ilmenite-type ZnGeO3 (space group R-3), -0.5% biaxial strain in the (10-10) plane by rigid-ion Morse (force field) → volume per atom 9.7 Å³/atom
intermetallic TaZrCu (space group I4mm) by GGA-PBE → volume per atom 17.7 Å³/atom